* BaCuO2 (P3121), neutral Ba vacancy, 36-atom cell, from the pure elements: DFT-PBEsol E_form 5.7 eV
* Hf6GaBi2 (P-62m), Hf(Bi)^0 center, 27-atom cell, from the pure elements: MACE-MPA-0 (machine-learned potential) E_form 1.5 eV
* ZrIrRhIn (I-4m2), Rh(Zr)^0 center, 32-atom cell, from the pure elements: DFT-HSE06 (remark: doubtful: it includes the strain energy of another functional's geometry) E_form 2.9 eV
* HfZrTa2Ge2 (I4mm), Zr(Ta)^0 center, 30-atom cell, from the pure elements: DFT-r2SCAN E_form 0.2 eV
* Y2SSeH2 (P-3m1), neutral S-on-Se antisite, 54-atom cell, from the pure elements: AM05 (remark: doubtful: it includes the strain energy of another functional's geometry) E_form -0.2 eV
* Hf2Ta2SSe7 (P3m1), Ta(i)^0 center, 36-atom cell, from the pure elements: HSE06+D3(BJ) (remark: doubtful: it includes the strain energy of another functional's geometry) E_form 0.9 eV
* CrRh6Sn (P4/mmm), neutral Sn vacancy, 32-atom cell, from the pure elements: MACE-MPA-0 (machine-learned potential) E_form 3.2 eV
* zircon-type LuCrO4, V(Lu)^0 center, 36-atom cell, from the pure elements: DFT-r2SCAN (remark: doubtful) E_form 8.8 eV
* Pb2CdSeTe2 (P3m1), O(i)^0 center, 24-atom cell, from the pure elements: DFT-PBEsol E_form -0.8 eV
* BaCaLa2Rh (P4/mmm), neutral O interstitial, 30-atom cell, from the pure elements: WC (remark: doubtful: it includes the strain energy of another functional's geometry) E_form -5.4 eV
* Hf2AlN MAX phase (P63/mmc), neutral H interstitial, 32-atom cell, from the pure elements: rev-vdW-DF2 (remark: doubtful: it includes the strain energy of another functional's geometry) E_form 0.0 eV
* Rh3Sn (P6_3/mmc), Sn(Rh)^0 center, 24-atom cell, Sn-rich: PET-MAD-S 1.6 (machine-learned potential) E_form -0.4 eV
* Ca2Pd3AuAs4 (P-4m2), V(As)^0 center (site 3 of 3), 40-atom cell, from the pure elements: DFT-r2SCAN E_form 1.9 eV
* Sr2Zn2Sb2O (P6_3/mmc), V(O)^0 center, 42-atom cell, from the pure elements: DFT-HSE06 (remark: doubtful: it includes the strain energy of another functional's geometry) E_form 3.9 eV
* Zr4SnC2Se (P-6m2), neutral Zr vacancy (site 2 of 2), 32-atom cell, from the pure elements: BEEF-vdW (remark: doubtful) E_form 4.3 eV
* Mg2CdZn5O8 (R3m), V(O)^0 center (site 8 of 8), 48-atom cell, from the pure elements: MACE-MPA-0 (machine-learned potential) E_form 2.3 eV
* Hf4Ru7Ge6 (Im-3m), Ru(Hf)^0 center, 34-atom cell, from the pure elements: SG4 (remark: doubtful: it includes the strain energy of another functional's geometry) E_form 3.8 eV
* K2Sb2SeTe3 (P1), neutral Se-on-Te antisite (site 2 of 3), 32-atom cell, from the pure elements: DFT (LDA) E_form -0.4 eV
* ordered W0.5Mo0.5Se2 (R3m), V(Mo)^0 center, 24-atom cell, from the pure elements: DFT-r2SCAN (remark: doubtful: it includes the strain energy of another functional's geometry) E_form 5.6 eV
* TiMnO4 (Cccm), V(Mn)^0 center, 36-atom cell, from the pure elements: DFT-HSE06 (remark: doubtful: it includes the strain energy of another functional's geometry) E_form 10.9 eV
* MgTi2Pd4Zn (R-3m), V(Zn)^0 center, 32-atom cell, from the pure elements: SevenNet-l3i5 (machine-learned potential) E_form 1.2 eV
* Rh3Sn7 (Im-3m), Rh(Sn)^0 center (7-fold site), 40-atom cell, Rh-rich: DFT-PBEsol (remark: doubtful) E_form -0.4 eV
* ScPdAuAg (I-4m2), Sc(Au)^0 center, 32-atom cell, from the pure elements: r²SCAN+SOC (remark: doubtful: it includes the strain energy of another functional's geometry) E_form 0.8 eV
* Sc3InAl2N6 (C2/m), V(N)^0 center (next to 3 Al and 3 Sc), 36-atom cell, from the pure elements: PET-OMat-S (machine-learned potential) E_form 4.0 eV